Relaxed structures from a DFT study of Ru substituting for Si at the coincidence interface of Si-terminated CoSi2(111) with N-terminated WC-type TaN(0001)

They can include metastable forms and reference structures, such as a clean host or a free molecule. Learned potentials proposed many of the starting structures, and made any amorphous part.

A periodic cell (Co35N48RuSi69Ta36), relaxed in r2SCAN with the first 45 atoms held:
189
Lattice="9.3964 3.255 0 -7.5171 6.51 0 -0.7754 0.2275 25.0582" pbc="T T T"
Ta 1.243 6.477 20.294
Ta -1.62 7.061 20.345
Ta -4.402 7.584 20.32
Ta 0.317 9.251 20.282
Ta 0.34 1.654 20.4
Ta -2.516 2.176 20.389
Ta 5.021 3.206 20.403
Ta 2.19 3.766 20.399
Ta -0.641 4.386 20.411
Ta -3.502 4.877 20.402
Ta -6.312 5.417 20.385
Ta 4.037 5.917 20.4
N -1.221 1.073 21.616
N 5.325 4.849 21.649
N 1.466 8.096 21.562
N -2.223 3.815 21.657
N -5.101 4.271 21.656
N -0.349 6.086 21.668
N -5.903 7.038 21.727
N -1.121 8.677 21.718
N 3.455 2.626 21.77
N 0.604 3.313 21.799
N 2.375 5.402 21.755
N -3.159 6.54 21.75
Si 0.085 7.573 22.545
Si -4.241 7.507 22.83
Si 1.646 4.193 22.98
Si -0.588 0.895 23.198
Si -2.207 4.074 23.346
Si 5.314 4.475 23.313
Si 3.679 7.435 23.266
Co -2.213 6.383 23.612
Co -6.064 6.495 23.664
Co 6.92 2.899 23.793
Co 3.489 3.047 23.754
Co 1.75 6.306 23.801
Co -0.223 3.015 23.899
Co -4.011 3.235 24.411
Si -0.274 5.268 24.539
Si -4.089 5.486 24.519
Si 1.522 8.485 24.531
Si -2.158 1.924 24.7
Si 1.625 2.029 24.684
Si 3.479 5.184 24.723
Si -2.314 8.387 24.719
Si -5.219 6.031 0.992
Si -1.388 5.994 0.986
Si 2.34 6.011 1.034
Si 0.406 9.215 1.049
Si 0.472 2.737 1.11
Si 4.206 2.753 1.095
Si 6.066 5.879 1.452
Co -3.303 4.869 1.692
Co 0.456 4.921 1.783
Co 2.319 8.179 1.767
Co -1.4 1.592 1.902
Co 2.353 1.629 1.868
Co 4.158 4.877 1.937
Co -1.463 8.116 1.876
Si -1.396 3.818 2.614
Si 2.288 3.792 2.649
Si -3.321 7.011 2.642
Si 0.453 7.069 2.603
Si 4.17 7.094 2.635
Si 0.484 0.54 2.656
Si 6.078 3.738 2.698
Si -3.32 4.837 4.091
Si 0.45 4.848 4.117
Si 2.329 8.13 4.111
Si -1.436 1.554 4.2
Si 2.324 1.587 4.165
Si 4.18 4.837 4.214
Si -1.446 8.084 4.175
Co -1.427 3.738 4.893
Co 2.301 3.741 4.941
Co -3.341 6.984 4.938
Co 0.481 7.016 4.895
Co 4.187 7.034 4.932
Co 0.461 0.501 4.971
Co 6.053 3.741 4.976
Si -1.415 5.923 5.584
Si 4.187 2.646 5.744
Si 2.322 5.916 5.716
Si 6.077 5.923 5.676
Si 0.444 9.175 5.676
Si 0.443 2.649 5.752
Si -5.214 5.917 5.773
Si -1.391 3.68 7.164
Si 2.324 3.7 7.177
Si 6.061 3.703 7.248
Si 4.148 6.949 7.211
Si -3.379 7.035 7.22
Si 0.489 7.005 7.184
Si 0.448 0.487 7.265
Co -1.416 5.949 7.836
Co 6.082 5.895 8
Co 0.438 9.161 7.968
Co 0.475 2.644 8.117
Co 4.156 2.622 8.122
Co 2.32 5.815 8.086
Co -5.232 5.825 8.182
Si -3.231 4.831 8.345
Si 0.351 4.819 8.627
Si -1.433 8.045 8.744
Si -1.425 1.573 8.817
Si 4.266 4.819 8.76
Si 2.217 8.004 8.823
Si 2.244 1.443 8.928
Ru 2.43 3.664 9.843
Si -1.54 5.777 10.1
Si 0.356 9.235 10.178
Si 6.033 5.769 10.257
Co -3.617 4.831 10.441
Si 2.293 5.941 10.361
Si -5.582 5.963 10.428
Si 4.368 2.512 10.464
Co 0.129 4.274 10.778
Co -1.506 1.502 11.145
Co -1.285 7.933 11.073
Co 1.85 7.904 11.203
Co 4.273 4.89 11.305
Co 2.38 1.428 11.496
Si -1.894 3.788 11.604
Si -3.284 6.715 11.599
Si 4.132 7.141 11.648
Si 0.186 6.292 11.695
Si 6.12 3.657 11.995
Si 2.066 3.814 12.235
Si -7.485 6.603 12.289
N -1.2 1.101 13.13
N 5.307 4.807 13.121
N -6.045 7.109 13.137
N -1.259 8.773 13.11
N 3.25 2.755 13.206
N 1.593 8.261 13.17
N 0.659 3.343 13.259
N -2.186 3.842 13.284
N -5.041 4.311 13.287
N 2.449 5.293 13.253
N -0.287 6.018 13.305
N -3.141 6.505 13.279
Ta -2.523 2.174 14.505
Ta 4.942 3.232 14.519
Ta -3.469 4.886 14.545
Ta 4.056 5.928 14.525
Ta 1.28 6.56 14.531
Ta -1.577 7.097 14.517
Ta -4.437 7.612 14.512
Ta 0.287 9.245 14.527
Ta 0.292 1.699 14.559
Ta -0.634 4.375 14.555
Ta -6.253 5.439 14.555
Ta 2.159 3.806 14.701
N -1.278 1.11 16.013
N -2.215 3.801 16.014
N -5.03 4.329 16.016
N 5.304 4.876 16.005
N -0.321 5.994 16.006
N -3.153 6.521 15.998
N -5.974 7.076 16.021
N 1.558 8.16 16.006
N -1.278 8.698 15.997
N 3.429 2.7 16.051
N 0.589 3.274 16.079
N 2.502 5.449 16.053
Ta 1.236 6.521 17.438
Ta -1.588 7.059 17.433
Ta -4.404 7.592 17.447
Ta 0.295 9.238 17.426
Ta 0.29 1.639 17.472
Ta -2.527 2.181 17.456
Ta 4.997 3.26 17.457
Ta 2.175 3.802 17.505
Ta -0.657 4.353 17.473
Ta -3.468 4.883 17.46
Ta -6.28 5.43 17.451
Ta 4.061 5.969 17.468
N 1.552 8.141 18.845
N -1.26 1.11 18.881
N 3.442 2.709 18.903
N 0.605 3.272 18.925
N -2.217 3.812 18.918
N -5.044 4.333 18.909
N 5.312 4.871 18.912
N 2.494 5.414 18.894
N -0.342 5.981 18.87
N -3.157 6.5 18.88
N -5.978 7.05 18.894
N -1.269 8.68 18.865

A periodic cell (Co35N48RuSi69Ta36), relaxed in r2SCAN with the first 45 atoms held:
189
Lattice="9.3964 3.255 0 -7.5171 6.51 0 -0.7754 0.2275 25.0582" pbc="T T T"
Ta 1.243 6.477 20.294
Ta -1.62 7.061 20.345
Ta -4.402 7.584 20.32
Ta 0.317 9.251 20.282
Ta 0.34 1.654 20.4
Ta -2.516 2.176 20.389
Ta 5.021 3.206 20.403
Ta 2.19 3.766 20.399
Ta -0.641 4.386 20.411
Ta -3.502 4.877 20.402
Ta -6.312 5.417 20.385
Ta 4.037 5.917 20.4
N -1.221 1.073 21.616
N 5.325 4.849 21.649
N 1.466 8.096 21.562
N -2.223 3.815 21.657
N -5.101 4.271 21.656
N -0.349 6.086 21.668
N -5.903 7.038 21.727
N -1.121 8.677 21.718
N 3.455 2.626 21.77
N 0.604 3.313 21.799
N 2.375 5.402 21.755
N -3.159 6.54 21.75
Si 0.085 7.573 22.545
Si -4.241 7.507 22.83
Si 1.646 4.193 22.98
Si -0.588 0.895 23.198
Si -2.207 4.074 23.346
Si 5.314 4.475 23.313
Si 3.679 7.435 23.266
Co -2.213 6.383 23.612
Co -6.064 6.495 23.664
Co 6.92 2.899 23.793
Co 3.489 3.047 23.754
Co 1.75 6.306 23.801
Co -0.223 3.015 23.899
Co -4.011 3.235 24.411
Si -0.274 5.268 24.539
Si -4.089 5.486 24.519
Si 1.522 8.485 24.531
Si -2.158 1.924 24.7
Si 1.625 2.029 24.684
Si 3.479 5.184 24.723
Si -2.314 8.387 24.719
Si -5.217 6.033 0.991
Si -1.387 6 0.983
Si 2.342 6.011 1.032
Si 0.414 9.22 1.046
Si 0.471 2.744 1.106
Si 4.21 2.759 1.092
Si 6.071 5.883 1.45
Co -3.3 4.87 1.691
Co 0.454 4.927 1.779
Co 2.324 8.177 1.763
Co -1.398 1.598 1.897
Co 2.353 1.638 1.857
Co 4.163 4.883 1.935
Co -1.454 8.126 1.87
Si 0.488 0.544 2.636
Si -1.393 3.82 2.615
Si 2.29 3.801 2.632
Si -3.317 7.018 2.611
Si 0.459 7.075 2.599
Si 4.176 7.099 2.637
Si 6.083 3.747 2.697
Si -3.311 4.848 4.085
Si 0.455 4.861 4.11
Si 2.339 8.138 4.103
Si -1.433 1.568 4.19
Si 2.331 1.601 4.15
Si 4.192 4.863 4.211
Si -1.429 8.107 4.165
Co 0.464 0.51 4.941
Co -1.422 3.748 4.9
Co 2.312 3.764 4.92
Co -3.324 7.006 4.89
Co 0.491 7.029 4.895
Co 4.198 7.054 4.943
Co 6.064 3.766 4.979
Si -1.417 5.943 5.556
Si 0.462 2.658 5.706
Si 4.194 2.664 5.71
Si 2.338 5.931 5.718
Si 6.083 5.944 5.69
Si -5.195 5.95 5.743
Si 0.452 9.191 5.673
Si 0.446 0.462 7.233
Si -1.342 3.656 7.174
Si 2.348 3.725 7.169
Si 6.025 3.71 7.249
Si -3.325 7.048 7.165
Si 0.515 7.031 7.18
Si 4.164 7.013 7.226
Co -1.362 5.921 7.796
Co 6.094 5.927 8.031
Co 0.408 9.177 7.966
Co 0.567 2.594 8.09
Co 4.139 2.624 8.088
Co -5.203 5.914 8.149
Co 2.36 5.865 8.089
Si -3.208 4.879 8.302
Si 0.407 4.838 8.596
Si -1.448 8.037 8.721
Si -1.407 1.569 8.762
Si 4.265 4.827 8.767
Si 2.234 8.066 8.824
Ru 2.385 3.67 9.884
Si -1.545 5.793 10.057
Si 0.338 9.23 10.183
Si 0.665 1.994 10.268
Si 6.034 5.754 10.278
Si 4.313 2.459 10.421
Co -3.637 4.837 10.392
Si -5.565 6.033 10.42
Si 2.308 5.951 10.354
Co 0.05 4.278 10.742
Co -1.422 1.559 11.105
Co -1.311 7.944 11.061
Co 1.855 7.918 11.209
Co 4.263 4.901 11.312
Si -1.94 3.824 11.605
Si -3.272 6.684 11.585
Si 4.128 7.171 11.64
Co 2.403 1.463 11.653
Si 0.171 6.312 11.678
Si 6.119 3.655 11.973
Si 2.033 3.837 12.253
Si -7.493 6.609 12.292
N -1.208 1.093 13.136
N 5.312 4.798 13.112
N -1.261 8.772 13.097
N 3.233 2.738 13.207
N -6.064 7.097 13.179
N 1.591 8.253 13.179
N 0.663 3.341 13.298
N -2.196 3.837 13.284
N -5.044 4.312 13.288
N 2.441 5.295 13.259
N -0.287 6.013 13.292
N -3.144 6.491 13.273
Ta -2.525 2.17 14.506
Ta 4.939 3.23 14.514
Ta -3.474 4.883 14.549
Ta 4.054 5.923 14.523
Ta 1.273 6.556 14.532
Ta -1.582 7.096 14.51
Ta -4.44 7.606 14.524
Ta 0.28 9.239 14.526
Ta 0.285 1.698 14.578
Ta -0.638 4.376 14.558
Ta -6.259 5.428 14.566
Ta 2.161 3.803 14.716
N -1.281 1.107 16.017
N -2.218 3.799 16.015
N -5.032 4.325 16.02
N 5.301 4.873 16.005
N -0.325 5.993 16.006
N -3.155 6.519 15.998
N -5.977 7.072 16.029
N 1.554 8.156 16.011
N -1.282 8.695 15.996
N 3.429 2.695 16.055
N 0.588 3.274 16.086
N 2.501 5.447 16.057
Ta 1.234 6.52 17.44
Ta -1.59 7.058 17.433
Ta 0.292 9.236 17.427
Ta 0.288 1.638 17.478
Ta -2.529 2.179 17.457
Ta 4.996 3.258 17.457
Ta 2.174 3.801 17.509
Ta -0.659 4.353 17.476
Ta -3.469 4.88 17.462
Ta -6.282 5.428 17.455
Ta 4.06 5.966 17.469
Ta -4.405 7.59 17.451
N 1.55 8.14 18.846
N -1.262 1.109 18.883
N 3.442 2.708 18.904
N 0.603 3.272 18.927
N -2.218 3.811 18.919
N -5.045 4.332 18.91
N 5.311 4.87 18.913
N 2.493 5.414 18.895
N -0.344 5.981 18.871
N -3.157 6.499 18.881
N -5.979 7.049 18.897
N -1.27 8.679 18.865

A periodic cell (Co35N48RuSi69Ta36), relaxed in r2SCAN with the first 45 atoms held:
189
Lattice="9.3964 3.255 0 -7.5171 6.51 0 -0.7754 0.2275 25.0582" pbc="T T T"
Ta 1.243 6.477 20.294
Ta -1.62 7.061 20.345
Ta -4.402 7.584 20.32
Ta 0.317 9.251 20.282
Ta 0.34 1.654 20.4
Ta -2.516 2.176 20.389
Ta 5.021 3.206 20.403
Ta 2.19 3.766 20.399
Ta -0.641 4.386 20.411
Ta -3.502 4.877 20.402
Ta -6.312 5.417 20.385
Ta 4.037 5.917 20.4
N -1.221 1.073 21.616
N 5.325 4.849 21.649
N 1.466 8.096 21.562
N -2.223 3.815 21.657
N -5.101 4.271 21.656
N -0.349 6.086 21.668
N -5.903 7.038 21.727
N -1.121 8.677 21.718
N 3.455 2.626 21.77
N 0.604 3.313 21.799
N 2.375 5.402 21.755
N -3.159 6.54 21.75
Si 0.085 7.573 22.545
Si -4.241 7.507 22.83
Si 1.646 4.193 22.98
Si -0.588 0.895 23.198
Si -2.207 4.074 23.346
Si 5.314 4.475 23.313
Si 3.679 7.435 23.266
Co -2.213 6.383 23.612
Co -6.064 6.495 23.664
Co 6.92 2.899 23.793
Co 3.489 3.047 23.754
Co 1.75 6.306 23.801
Co -0.223 3.015 23.899
Co -4.011 3.235 24.411
Si -0.274 5.268 24.539
Si -4.089 5.486 24.519
Si 1.522 8.485 24.531
Si -2.158 1.924 24.7
Si 1.625 2.029 24.684
Si 3.479 5.184 24.723
Si -2.314 8.387 24.719
Si -5.214 6.044 0.993
Si -1.385 6.006 0.989
Si 2.342 6.022 1.033
Si 0.414 9.229 1.049
Si 0.472 2.752 1.11
Si 4.209 2.767 1.094
Si 6.069 5.897 1.454
Co -3.297 4.886 1.698
Co 0.457 4.933 1.787
Co 2.326 8.191 1.768
Co -1.398 1.607 1.901
Co 2.354 1.648 1.867
Co 4.16 4.891 1.938
Co -1.457 8.136 1.875
Si -1.393 3.83 2.63
Si -3.317 7.033 2.631
Si 0.459 7.088 2.601
Si 4.177 7.111 2.644
Si 0.489 0.559 2.655
Si 2.292 3.809 2.657
Si 6.081 3.761 2.704
Si -3.309 4.868 4.097
Si 0.454 4.88 4.121
Si 2.342 8.155 4.113
Si -1.425 1.591 4.198
Si 2.331 1.626 4.166
Si 4.186 4.88 4.217
Si -1.432 8.132 4.175
Co -1.423 3.766 4.918
Co -3.325 7.03 4.919
Co 0.488 7.053 4.888
Co 4.205 7.068 4.942
Co 0.472 0.531 4.967
Co 2.306 3.786 4.957
Co 6.067 3.798 4.987
Si -1.401 5.963 5.573
Si 0.451 2.681 5.74
Si 4.201 2.701 5.728
Si 2.334 5.964 5.728
Si 6.082 5.967 5.733
Si 0.447 9.212 5.675
Si -5.192 5.951 5.756
Si 0.452 0.491 7.248
Si -1.364 3.721 7.192
Si 2.326 3.743 7.197
Si 4.152 7 7.227
Si -3.31 7.084 7.174
Si 0.516 7.073 7.18
Si 6.052 3.791 7.265
Co -1.375 5.996 7.823
Co 0.435 9.228 7.967
Co 4.189 2.681 8.101
Co 2.333 5.873 8.051
Co 6.069 5.98 8.103
Co 0.481 2.644 8.151
Co -5.199 5.882 8.165
Si -3.195 4.924 8.321
Si 0.417 4.912 8.645
Si 2.37 1.501 8.726
Si -1.417 8.085 8.74
Si -1.458 1.589 8.807
Si 4.208 4.885 8.849
Si 2.235 8.039 8.84
Ru 2.386 3.624 9.862
Si -1.542 5.798 10.085
Si 0.358 9.208 10.186
Si 6.002 5.705 10.343
Si 0.532 2.092 10.397
Co -3.623 4.751 10.398
Si -5.532 5.977 10.419
Si 4.358 2.496 10.465
Co 0.051 4.296 10.737
Co -1.294 7.923 11.066
Co -1.469 1.5 11.166
Co 1.898 7.907 11.165
Co 4.251 4.811 11.374
Co 2.402 1.451 11.588
Si -1.928 3.799 11.613
Si -3.277 6.646 11.577
Si 4.056 7.104 11.636
Si 0.272 6.27 11.688
Si 6.104 3.634 11.998
Si 1.981 3.889 12.208
Si -7.494 6.564 12.284
N -1.209 1.068 13.15
N 5.311 4.795 13.137
N -1.263 8.759 13.112
N 3.223 2.743 13.187
N 2.447 5.301 13.239
N -6.066 7.089 13.157
N 1.603 8.231 13.171
N 0.654 3.337 13.3
N -2.19 3.828 13.289
N -5.039 4.307 13.273
N -0.297 6.009 13.288
N -3.145 6.48 13.266
Ta -2.524 2.163 14.514
Ta 4.935 3.225 14.519
Ta -3.472 4.876 14.543
Ta 4.058 5.921 14.52
Ta 1.267 6.553 14.524
Ta -1.585 7.092 14.508
Ta -4.442 7.604 14.504
Ta 0.282 9.228 14.53
Ta 0.287 1.689 14.568
Ta -0.637 4.372 14.561
Ta -6.253 5.423 14.556
Ta 2.16 3.801 14.695
N -1.279 1.101 16.015
N 3.426 2.693 16.046
N -2.218 3.795 16.017
N -5.032 4.321 16.015
N 5.301 4.871 16.006
N -0.325 5.99 16.005
N -3.157 6.516 15.994
N -5.975 7.069 16.02
N 1.555 8.151 16.008
N -1.283 8.691 15.997
N 0.591 3.27 16.079
N 2.5 5.444 16.05
Ta 1.233 6.517 17.437
Ta -1.591 7.055 17.431
Ta -4.406 7.587 17.445
Ta 0.292 9.233 17.427
Ta 0.289 1.635 17.474
Ta -2.529 2.176 17.457
Ta 4.994 3.255 17.456
Ta 2.174 3.798 17.503
Ta -0.658 4.349 17.474
Ta -3.47 4.878 17.46
Ta -6.282 5.425 17.451
Ta 4.059 5.964 17.467
N 1.55 8.138 18.844
N -1.261 1.107 18.882
N 3.441 2.707 18.902
N 0.605 3.27 18.925
N -2.218 3.81 18.918
N -5.045 4.331 18.909
N 5.311 4.868 18.912
N 2.493 5.412 18.893
N -0.344 5.979 18.87
N -3.158 6.498 18.879
N -5.979 7.047 18.894
N -1.271 8.677 18.864

A periodic cell (Co35N48RuSi69Ta36), relaxed in r2SCAN with the first 45 atoms held:
189
Lattice="9.3964 3.255 0 -7.5171 6.51 0 -0.7754 0.2275 25.0582" pbc="T T T"
Ta 1.243 6.477 20.294
Ta -1.62 7.061 20.345
Ta -4.402 7.584 20.32
Ta 0.317 9.251 20.282
Ta 0.34 1.654 20.4
Ta -2.516 2.176 20.389
Ta 5.021 3.206 20.403
Ta 2.19 3.766 20.399
Ta -0.641 4.386 20.411
Ta -3.502 4.877 20.402
Ta -6.312 5.417 20.385
Ta 4.037 5.917 20.4
N -1.221 1.073 21.616
N 5.325 4.849 21.649
N 1.466 8.096 21.562
N -2.223 3.815 21.657
N -5.101 4.271 21.656
N -0.349 6.086 21.668
N -5.903 7.038 21.727
N -1.121 8.677 21.718
N 3.455 2.626 21.77
N 0.604 3.313 21.799
N 2.375 5.402 21.755
N -3.159 6.54 21.75
Si 0.085 7.573 22.545
Si -4.241 7.507 22.83
Si 1.646 4.193 22.98
Si -0.588 0.895 23.198
Si -2.207 4.074 23.346
Si 5.314 4.475 23.313
Si 3.679 7.435 23.266
Co -2.213 6.383 23.612
Co -6.064 6.495 23.664
Co 6.92 2.899 23.793
Co 3.489 3.047 23.754
Co 1.75 6.306 23.801
Co -0.223 3.015 23.899
Co -4.011 3.235 24.411
Si -0.274 5.268 24.539
Si -4.089 5.486 24.519
Si 1.522 8.485 24.531
Si -2.158 1.924 24.7
Si 1.625 2.029 24.684
Si 3.479 5.184 24.723
Si -2.314 8.387 24.719
Si -1.381 6.032 0.984
Si -5.211 6.072 0.993
Si 2.346 6.053 1.032
Si 0.413 9.259 1.046
Si 0.475 2.787 1.106
Si 4.208 2.796 1.091
Si 6.072 5.938 1.457
Co -3.291 4.923 1.696
Co 0.463 4.969 1.782
Co 2.325 8.228 1.764
Co -1.399 1.645 1.894
Co 2.353 1.683 1.864
Co 4.166 4.926 1.931
Co -1.457 8.169 1.867
Si 0.488 0.602 2.648
Si -1.388 3.871 2.623
Si -3.316 7.077 2.619
Si 0.461 7.128 2.584
Si 4.179 7.157 2.62
Si 6.084 3.799 2.694
Si 2.295 3.851 2.657
Si -3.297 4.939 4.08
Si 0.459 4.947 4.114
Si 2.35 8.233 4.111
Si -1.425 1.666 4.189
Si 2.326 1.701 4.164
Si 4.19 4.952 4.209
Si -1.437 8.207 4.164
Co -1.418 3.836 4.905
Co -3.329 7.103 4.903
Co 0.482 7.137 4.861
Co 4.228 7.153 4.902
Co 0.466 0.621 4.96
Co 2.307 3.859 4.96
Co 6.07 3.87 4.974
Si -1.403 6.038 5.533
Si -3.312 2.786 5.721
Si 4.197 2.779 5.705
Si 2.345 6.057 5.665
Si 0.456 9.3 5.678
Si 0.458 2.769 5.764
Si -5.198 6.041 5.759
Si -1.397 3.806 7.177
Si 2.343 3.871 7.229
Si 6.086 3.898 7.248
Si 4.19 7.127 7.174
Si -3.341 7.194 7.164
Si 0.526 7.203 7.154
Si 0.468 0.631 7.259
Co -1.381 6.104 7.766
Co 2.368 6.083 7.98
Co 0.455 9.326 7.983
Co -3.344 2.812 8.109
Co 4.196 2.799 8.062
Co -5.196 6.002 8.118
Co 0.477 2.796 8.184
Si -3.214 5.033 8.312
Si 0.454 5.036 8.47
Si -1.414 8.182 8.702
Si -1.449 1.691 8.833
Si 4.149 4.959 8.823
Si 2.402 1.617 8.862
Si 2.313 8.222 8.944
Si -1.589 5.923 10.025
Si 2.177 5.847 10.22
Si 0.349 9.257 10.193
Si 4.403 2.87 10.275
Si 0.688 2.174 10.435
Co -3.568 4.807 10.397
Si 5.93 5.794 10.366
Co 0.142 4.364 10.538
Ru -5.649 6.555 10.778
Co -1.393 8.048 11.046
Co -1.488 1.582 11.148
Co 1.762 7.824 11.216
Co 4.027 4.96 11.341
Co 2.873 2.206 11.595
Si -1.878 3.87 11.582
Si -3.372 6.713 11.586
Si 4.036 7.407 11.577
Si 0.097 6.331 11.666
Si 6.125 3.69 12.033
Si 1.647 4.025 12.136
Si -7.516 6.558 12.311
N -1.222 1.058 13.139
N 5.282 4.767 13.138
N -1.274 8.758 13.108
N 2.412 5.261 13.212
N -6.048 6.998 13.185
N 1.567 8.226 13.184
N 3.361 2.68 13.323
N -2.17 3.822 13.267
N -5.063 4.296 13.272
N -0.32 5.985 13.288
N -3.157 6.475 13.271
N 0.639 3.285 13.368
Ta -2.523 2.159 14.51
Ta -3.476 4.851 14.535
Ta 4.052 5.901 14.502
Ta 1.256 6.529 14.523
Ta -1.592 7.072 14.517
Ta -4.441 7.56 14.524
Ta 0.27 9.214 14.539
Ta 0.291 1.656 14.572
Ta 4.951 3.215 14.554
Ta -0.64 4.354 14.582
Ta -6.273 5.39 14.574
Ta 2.183 3.769 14.681
N -1.282 1.09 16.019
N -2.217 3.782 16.018
N -5.031 4.304 16.015
N 5.303 4.869 16.013
N 2.498 5.424 16.04
N -0.328 5.975 16.011
N -3.157 6.492 16.005
N -5.984 7.045 16.038
N 1.544 8.13 16.013
N -1.279 8.672 16.013
N 3.43 2.68 16.062
N 0.596 3.252 16.082
Ta 1.233 6.502 17.437
Ta -1.592 7.043 17.437
Ta 0.292 9.221 17.432
Ta 0.288 1.624 17.477
Ta -2.529 2.168 17.459
Ta 4.995 3.246 17.466
Ta 2.175 3.787 17.5
Ta -0.657 4.337 17.479
Ta -3.471 4.866 17.46
Ta -6.284 5.411 17.456
Ta 4.057 5.954 17.464
Ta -4.408 7.576 17.452
N 1.549 8.13 18.847
N -1.262 1.103 18.884
N 3.44 2.701 18.905
N 0.606 3.265 18.926
N -2.218 3.805 18.92
N -5.045 4.323 18.91
N 5.311 4.864 18.914
N 2.492 5.405 18.893
N -0.344 5.973 18.873
N -3.159 6.491 18.882
N -5.98 7.04 18.898
N -1.27 8.671 18.869

A periodic cell (Co35N48RuSi69Ta36), relaxed in r2SCAN with the first 45 atoms held:
189
Lattice="9.3964 3.255 0 -7.5171 6.51 0 -0.7754 0.2275 25.0582" pbc="T T T"
Ta 1.243 6.477 20.294
Ta -1.62 7.061 20.345
Ta -4.402 7.584 20.32
Ta 0.317 9.251 20.282
Ta 0.34 1.654 20.4
Ta -2.516 2.176 20.389
Ta 5.021 3.206 20.403
Ta 2.19 3.766 20.399
Ta -0.641 4.386 20.411
Ta -3.502 4.877 20.402
Ta -6.312 5.417 20.385
Ta 4.037 5.917 20.4
N -1.221 1.073 21.616
N 5.325 4.849 21.649
N 1.466 8.096 21.562
N -2.223 3.815 21.657
N -5.101 4.271 21.656
N -0.349 6.086 21.668
N -5.903 7.038 21.727
N -1.121 8.677 21.718
N 3.455 2.626 21.77
N 0.604 3.313 21.799
N 2.375 5.402 21.755
N -3.159 6.54 21.75
Si 0.085 7.573 22.545
Si -4.241 7.507 22.83
Si 1.646 4.193 22.98
Si -0.588 0.895 23.198
Si -2.207 4.074 23.346
Si 5.314 4.475 23.313
Si 3.679 7.435 23.266
Co -2.213 6.383 23.612
Co -6.064 6.495 23.664
Co 6.92 2.899 23.793
Co 3.489 3.047 23.754
Co 1.75 6.306 23.801
Co -0.223 3.015 23.899
Co -4.011 3.235 24.411
Si -0.274 5.268 24.539
Si -4.089 5.486 24.519
Si 1.522 8.485 24.531
Si -2.158 1.924 24.7
Si 1.625 2.029 24.684
Si 3.479 5.184 24.723
Si -2.314 8.387 24.719
Si -5.211 6.029 0.991
Si -1.38 5.99 0.982
Si 2.351 6.003 1.034
Si 0.417 9.209 1.048
Si 0.484 2.731 1.109
Si 4.214 2.751 1.096
Si 6.082 5.871 1.448
Co -3.294 4.863 1.687
Co 0.469 4.915 1.779
Co 2.332 8.169 1.763
Co -1.386 1.585 1.9
Co 2.363 1.628 1.867
Co 4.173 4.874 1.934
Co -1.453 8.109 1.872
Si 0.501 0.531 2.645
Si -1.383 3.815 2.589
Si -3.309 7.005 2.636
Si 0.468 7.063 2.596
Si 4.186 7.088 2.636
Si 6.092 3.731 2.69
Si 2.304 3.788 2.654
Si -3.295 4.832 4.083
Si 0.472 4.838 4.114
Si 2.351 8.1 4.108
Si -1.404 1.541 4.193
Si 2.352 1.578 4.168
Si 4.206 4.834 4.213
Si -1.422 8.076 4.171
Co 0.488 0.468 4.947
Co -1.409 3.732 4.857
Co -3.307 6.974 4.933
Co 0.495 6.999 4.882
Co 4.226 7.029 4.937
Co 2.329 3.744 4.953
Co 6.085 3.735 4.963
Si -1.388 5.914 5.617
Si 0.481 2.627 5.7
Si 4.209 2.645 5.713
Si 2.354 5.912 5.711
Si 6.103 5.908 5.689
Si 0.467 9.153 5.672
Si -5.177 5.911 5.771
Si -1.341 3.677 7.082
Si 0.471 0.416 7.236
Si 2.345 3.683 7.23
Si 6.081 3.706 7.233
Si -3.287 7.007 7.198
Si 0.514 6.951 7.171
Si 4.195 6.95 7.221
Co -1.333 5.854 7.904
Co 0.462 2.558 8.05
Co 6.153 5.884 7.985
Co 0.449 9.077 7.96
Co 4.195 2.619 8.06
Co 2.376 5.854 8.069
Co -5.187 5.878 8.195
Si -3.244 4.813 8.296
Si 0.575 4.773 8.696
Si -1.44 8.033 8.736
Si -1.457 1.405 8.757
Si 4.29 4.806 8.769
Si 2.269 8.007 8.836
Si 2.368 1.568 8.872
Ru -1.331 3.739 9.604
Si -1.677 5.976 10.149
Si 0.313 9.12 10.204
Si 0.501 2.289 10.329
Si 4.259 2.688 10.348
Si 2.343 5.786 10.348
Co -3.694 4.798 10.404
Si -5.562 6.045 10.426
Co 4.606 5.038 11.029
Co -1.49 1.442 11.098
Co -1.461 7.963 11.074
Co 1.98 7.91 11.172
Co 2.408 1.665 11.459
Co 0.701 4.089 11.549
Si -2.509 3.426 11.637
Si 0.23 6.453 11.635
Si -3.417 6.709 11.601
Si 4.105 7.192 11.68
Si 6.139 3.66 12.041
Si 2.851 4.138 12.121
Si -7.487 6.622 12.261
N -1.257 1.08 13.117
N -1.285 8.757 13.101
N 3.327 2.814 13.207
N 5.32 4.825 13.165
N -0.245 6.06 13.236
N -6.078 7.141 13.152
N 1.604 8.268 13.154
N 0.611 3.352 13.296
N -2.251 3.804 13.269
N -5.055 4.314 13.326
N 2.528 5.391 13.343
N -3.189 6.512 13.273
Ta -2.521 2.166 14.544
Ta 4.956 3.237 14.549
Ta -0.661 4.379 14.503
Ta 1.278 6.55 14.54
Ta -1.595 7.087 14.488
Ta -4.456 7.631 14.513
Ta 0.282 9.233 14.518
Ta 0.274 1.704 14.558
Ta -3.479 4.901 14.561
Ta -6.265 5.456 14.566
Ta 4.075 5.945 14.588
Ta 2.137 3.811 14.663
N -1.279 1.103 16.022
N 3.418 2.71 16.046
N -2.218 3.805 16.016
N -5.033 4.343 16.036
N 5.308 4.873 16.039
N -0.327 5.991 15.987
N -3.162 6.529 15.992
N -5.98 7.083 16.025
N 1.553 8.162 16.007
N -1.279 8.685 15.995
N 0.579 3.281 16.057
N 2.495 5.442 16.061
Ta 1.231 6.521 17.437
Ta -1.591 7.059 17.426
Ta -4.409 7.598 17.445
Ta 0.291 9.237 17.427
Ta 0.286 1.644 17.47
Ta -2.528 2.182 17.467
Ta 4.992 3.257 17.465
Ta 2.169 3.803 17.494
Ta -0.659 4.356 17.463
Ta -3.47 4.887 17.466
Ta -6.284 5.435 17.457
Ta 4.056 5.969 17.484
N 1.548 8.141 18.846
N -1.261 1.109 18.883
N 3.438 2.711 18.903
N 0.603 3.274 18.921
N -2.216 3.815 18.919
N -5.046 4.337 18.913
N 5.311 4.869 18.918
N 2.49 5.412 18.895
N -0.345 5.981 18.867
N -3.158 6.503 18.879
N -5.981 7.053 18.894
N -1.27 8.678 18.865
